Simulation summary

Q: What does r2SCAN+rVV10 give for Sn12Al11Ba4 in I-43m?
A: The enthalpy of formation is -0.2 eV/atom.

Q: What does r2SCAN+rVV10 give for IrOsYSi in F-43m?
A: The enthalpy of formation is -0.3 eV/atom.

Q: What does r2SCAN+U give for Co3MnO4 in Pmn21?
A: The enthalpy of formation is -1.4 eV/atom.

Task: estimate the DFT (PBE) result for AuCu4YS4 in C2/c.
Answer: enthalpy of formation -0.6 eV/atom

Q: What does r2SCAN meta-GGA give for Co10Mn4TaGe5 in I4/m?
A: The enthalpy of formation is -0.3 eV/atom.

Task: estimate the r2SCAN meta-GGA result for Ca2Pd3Ga in R-3m.
Answer: enthalpy of formation -0.8 eV/atom

Q: What does HSE06 hybrid DFT give for La2NiMnO6 in P21/c?
A: The enthalpy of formation is -2.7 eV/atom.

Q: What does r2SCAN meta-GGA give for Y4Ca3Te5Br8 in C2/m?
A: The enthalpy of formation is -2.0 eV/atom.

Task: estimate the r2SCAN meta-GGA result for NbSiO4 in I41/amd.
Answer: enthalpy of formation -2.8 eV/atom

Q: What does r2SCAN+U+rVV10 give for MnVO4 in C2/c?
A: The enthalpy of formation is -2.2 eV/atom.

Task: estimate the r2SCAN meta-GGA result for Mn2MgAs2 in Cm.
Answer: enthalpy of formation -0.5 eV/atom

Q: What does DFT (PBE) give for MnLiO4 in Cmcm?
A: The enthalpy of formation is -1.5 eV/atom.